{"compound": "Ba3GeS5", "space_group": "#140", "method": "r2SCAN+rVV10", "principal component of the electric field gradient at the germanium site [×10²¹ V/m²]": -1.54, "EFG asymmetry parameter η at the Ge site": 0.00, "unsigned quadrupole coupling constant (QCC) of Ge [MHz]": 7.28, "highest Ge NQR frequency [MHz]": 1.21}
{"compound": "Y4GaSe3", "space_group": "#221", "method": "r2SCAN", "absorptive part of the interband relative permittivity at 0.5 eV": 19, "absorptive part of the interband relative permittivity at 0.75 eV": 30, "absorptive part of the interband relative permittivity at 1 eV": 26, "absorptive part of the interband relative permittivity at 1.25 eV": 20, "absorptive part of the interband relative permittivity at 1.5 eV": 12, "absorptive part of the interband relative permittivity at 2 eV": 7.0}